Calculated properties

crystal & space group & system & method & result \\
\hline
WReS$_{3}$Te & P3m1, #156 & - & LDA & net magnetic moment μ 0.00 μB per atom \\
ZnSiO$_{3}$ & R32, #155 & +3% uniaxial deformation along [11$\bar{2}$0] & HSE06@PBE & calculated energy gap 5.06 eV \\